Calculated properties

Q: What does r2SCAN+rVV10 give for triclinic SnPbCd2Br4I4 in P-1, No. 2 (+2.25% biaxial strain in the (100) plane, other dimensions held)?
A: The orientationally averaged effective hole mass (harmonic average) is 1.214 m₀, the strain energy is 4.078 meV per atom and the mean in-plane normal stress in the tension-positive convention is 0.760 GPa.

Q: What does DFT-PBEsol give for ZnZrN2 in I41/amd?
A: The orientationally averaged effective hole mass (harmonic average) is 0.556 m₀, the Voigt–Reuss–Hill shear modulus is 83.99 GPa, the Hill-averaged Young's modulus is 218.5 GPa, the C11 is 367.2 GPa and the C12 is 211.4 GPa.

Task: estimate the DFT (r2SCAN) result for monoclinic Cs2BaCdAs2 in C2, No. 5 (remark: doubtful).
Answer: orientationally averaged effective hole mass (harmonic average) 2.637 m₀

Q: What does DFT-PBEsol give for chalcopyrite CdSiP2 (-2.4% uniaxial strain along [110])?
A: The orientationally averaged effective hole mass (harmonic average) is 0.277 m₀, the strain energy is 4.096 meV per atom and the uniaxial tensile stress (negative in compression) is -2.634 GPa.
Experimentally, unstrained CdSiP2 (chalcopyrite, I-42d) has a hole mass of 0.7 m_e.

Task: estimate the DFT (r2SCAN) result for 15R-ZnS in R3m (+4.5% biaxial strain in the (0001) plane, other dimensions held).
Answer: orientationally averaged effective hole mass (harmonic average) 0.435 m₀, strain energy 41.56 meV per atom and mean in-plane normal stress in the tension-positive convention 6.973 GPa
As measured, unstrained ZnS (phase not stated) has a hole mass of 0.59 m_e.

Q: What does rev-vdW-DF2 give for hexagonal Bi2Ge3O9 in P63/m, No. 176 (-3.6% biaxial strain in the (11-20) plane, other dimensions held)?
A: The orientationally averaged effective hole mass (harmonic average) is 1.175 m₀, the strain energy is 19.60 meV per atom and the mean in-plane normal stress in the tension-positive convention is -6.018 GPa.

Q: What does PBEsol+D3(BJ) give for tetragonal Mg2Cd3S5 in I-4m2, No. 119?
A: The orientationally averaged effective hole mass (harmonic average) is 0.479 m₀.

Q: What does mTASK give for trigonal Na2PtC6N6 in P-31m, No. 162 (+1% biaxial strain in the (0001) plane) (remark: doubtful)?
A: The orientationally averaged effective hole mass (harmonic average) is 4.490 m₀.

Task: estimate the mBJ result for tetragonal GeCO4 in I-4, No. 82 (remark: doubtful).
Answer: orientationally averaged effective hole mass (harmonic average) 3.640 m₀

Q: What does DFT-PBEsol give for trigonal Ce2HfO6 in P-3m1, No. 164 (-1% uniaxial strain along [0001])?
A: The orientationally averaged effective hole mass (harmonic average) is 1.801 m₀, the strain energy is 0.768 meV per atom and the uniaxial tensile stress (negative in compression) is -1.840 GPa.

Task: estimate the DFT-PBEsol result for SrPb4Se4S in Immm (-1% biaxial strain in the (100) plane) (remark: doubtful).
Answer: orientationally averaged effective hole mass (harmonic average) 0.155 m₀

Task: estimate the r2SCAN+D3(BJ) result for InAl5P6 in C222.
Answer: orientationally averaged effective hole mass (harmonic average) 0.358 m₀

Q: What does LAK give for AgC2N3 in Cmcm (-1% uniaxial strain along [001]) (remark: doubtful)?
A: The orientationally averaged effective hole mass (harmonic average) is 1.115 m₀.

Task: estimate the r2SCAN+D3(BJ)-ATM result for C6H6O4 in P21 (at 2 GPa).
Answer: orientationally averaged effective hole mass (harmonic average) 2.812 m₀

Task: estimate the optB86b-vdW result for tetragonal Rb4NaInLi2Te4 in I-42m, No. 121.
Answer: orientationally averaged effective hole mass (harmonic average) 0.637 m₀

Task: estimate the DFT-PBEsol result for orthorhombic MgZnS2 in Pmc21, No. 26 (-2.4% uniaxial strain along [010]).
Answer: orientationally averaged effective hole mass (harmonic average) 0.605 m₀, strain energy 2.581 meV per atom and uniaxial tensile stress (negative in compression) -1.576 GPa

Q: What does WC give for trigonal GaBN2 in P3m1, No. 156?
A: The orientationally averaged effective hole mass (harmonic average) is 0.706 m₀.

Task: estimate the optB88-vdW result for monoclinic C24H28N2O4 in C2/c, No. 15 (at 2 GPa).
Answer: orientationally averaged effective hole mass (harmonic average) 2.562 m₀

Q: What does SG4 give for Sr4PSbICl in P-1 (P-1 order)?
A: The orientationally averaged effective hole mass (harmonic average) is 0.678 m₀.

Task: estimate the mTASK result for C4H12CuN2O4 in P21/c (at 0.5 GPa) (remark: doubtful: the run may have ended in a false, metastable or unconverged electronic or spin state).
Answer: orientationally averaged effective hole mass (harmonic average) 5.755 m₀ and max. atomic spin moment ms 0.634 μ_B

Q: What does rVV10 give for monoclinic C16H12Te2 in P21, No. 4?
A: The orientationally averaged effective hole mass (harmonic average) is 2.850 m₀.

Task: estimate the PBEsol+D3(BJ) result for hexagonal LuAgO2 in P63/mmc, No. 194 (remark: doubtful).
Answer: orientationally averaged effective hole mass (harmonic average) 1.381 m₀

Task: estimate the vdW-DF2 result for tetragonal KNbO3 (+1.8% shear strain between [110] and [001]) (remark: doubtful).
Answer: orientationally averaged effective hole mass (harmonic average) 1.650 m₀

Q: What does WC give for orthorhombic Zn4SSe2Te in Pmm2, No. 25 (remark: doubtful)?
A: The orientationally averaged effective hole mass (harmonic average) is 0.448 m₀.